Relaxed structures from a DFT study of perovskite KTaO3; (111) film at 0% biaxial strain

They can include metastable forms, forms that only their symmetry keeps from distorting, and reference structures, such as a clean host or a free molecule. Many lattices were held, and may come from another functional. Learned potentials proposed many of the starting structures, and made any amorphous part.

A crystal, started in the perovskite structure (KTaO3), relaxed in PBEsol while clamped as a (111) film:
{"group": "Pm-3m", "cell": {"a": 3.987}, "sites": [["K", "1a", 0, 0, 0], ["O", "3c", 0, 0.5, 0.5], ["Ta", "1b", 0.5, 0.5, 0.5]]}

A crystal, started in the perovskite structure (KTaO3), relaxed in LDA while clamped as a (111) film:
{"group": "Pm-3m", "cell": {"a": 3.957}, "sites": [["K", "1a", 0, 0, 0], ["O", "3c", 0, 0.5, 0.5], ["Ta", "1b", 0.5, 0.5, 0.5]]}
